Calculated properties

CoNi4Cu (P4/mmm)
functional: PBEsol
magnetic moment: 0.6 μB per atom

As3CoMn3Ru2(010) surface (Amm2), t_film = 22.0 Å
functional: r2SCAN+rVV10
magnetic moment: 1.4 μB per atom

F8NiY2(110) surface (C2/m), t_film = 11.0 Å
functional: HSE03
magnetic moment: 0.2 μB per atom

FePdTe2(11-20) surface (P-3m1), t_film = 8.0 Å
functional: PBEsol
magnetic moment: 0.3 μB per atom

orthorhombic perovskite O3RhSm(100) surface, t_film = 5.7 Å
functional: PBEsol
magnetic moment: 1.0 μB per atom

Br6Cs2Mn, (111)-oriented film, thickness: approx. 12 Å, indexing: ordered cell, substitution: K for outermost Cs
functional: PBEsol
magnetic moment: 0.3 μB per atom

Au8NbTi (P4/m)
functional: HSE06
magnetic moment: 0.1 μB per atom

CoCu5Al (R3m), (11-20) surface, 5.1 Å film
functional: r2SCAN+rVV10
magnetic moment: 0.3 μB per atom

NpAs (Fm-3m), (001) surface, 14.3 Å film
functional: PBEsol+SOC
magnetic moment: 1.7 μB per atom

KGdPdO3 (C2/m), (100) surface, 12.5 Å film
functional: HSE06
magnetic moment: 1.2 μB per atom

BrClI10Mn4 (Imm2)
functional: vdW-DF-cx
magnetic moment: 1.0 μB per atom

MnGe4Se5 (I4), (100) surface, 8.7 Å film
functional: r2SCAN
magnetic moment: 0.5 μB per atom

MnNi3(100) surface (I4/mmm), t_film = 3.5 Å
functional: HSE06
magnetic moment: 1.8 μB per atom

KAgReBr6 (P312)
functional: HSE06
magnetic moment: 0.3 μB per atom

CoPt2(110) surface (I4/mmm), t_film = 9.6 Å
functional: r2SCAN
magnetic moment: 0.9 μB per atom

Cr2FeS4(010) surface (C2/m), t_film = 4.7 Å
functional: r2SCAN
remark: doubtful
magnetic moment: 0.5 μB per atom

Ta5VPt2 (P-4m2)
functional: SCAN+rVV10
magnetic moment: 0.1 μB per atom

Pb2FeBiO6 (C2/m), (010) surface, 11.3 Å film
functional: r2SCAN+rVV10
remark: not the ground state
magnetic moment: 0.3 μB per atom

MnS2 (P63mc), 2D slab, 1 ML
functional: r2SCAN+rVV10
magnetic moment: 1.0 μB per atom

Cl2MnO2Sn2 (C2/m), 2D slab, 2-layer
functional: rVV10
remark: not the ground state
magnetic moment: 0.7 μB per atom

Co6Ga5Hf(010) surface (Cmmm), t_film = 12.2 Å
functional: PBEsol
remark: doubtful
magnetic moment: 0.0 μB per atom

Zr5Fe4Rh (P4/mmm), (110) surface, 4.5 Å film
functional: HSE06
magnetic moment: 0.5 μB per atom

N3V4, (100)-oriented film, ca. 8 Å thick, outermost vanadium exchanged for chromium
functional: PBEsol
remark: doubtful
magnetic moment: 0.1 μB per atom

FePdNi (I4mm), (100) surface, 6.5 Å film
functional: PBEsol+SOC
magnetic moment: 1.4 μB per atom

Ba3Fe2O9Ru (P-3m1)
functional: OFR2
magnetic moment: 0.7 μB per atom

CrPd8(110) surface (I4/mmm), t_film = 11.6 Å
functional: r2SCAN
remark: not the ground state
magnetic moment: 0.3 μB per atom

ZrNbMn4 (P-3m1), (10-10) surface, 4.2 Å film
functional: PBEsol
magnetic moment: 0.9 μB per atom

Ag2CrO2(10-10) surface (P-3m1), t_film = 10.1 Å
functional: PBEsol+U
magnetic moment: 0.6 μB per atom

Se6SnVZr (Cm), 2D slab, 2-layer
functional: LDA
magnetic moment: 0.1 μB per atom

MnCo2Al (Fm-3m), (110) surface, 8.0 Å film
functional: HSE06
magnetic moment: 1.6 μB per atom

S4SnV (P21/c)
functional: vdW-DF-cx
magnetic moment: 0.2 μB per atom

Fe7Ni2, (0001)-oriented film, t_film ≈ 7 Å, surface ∥ parent {111}_cubic
functional: optPBE-vdW
magnetic moment: 2.2 μB per atom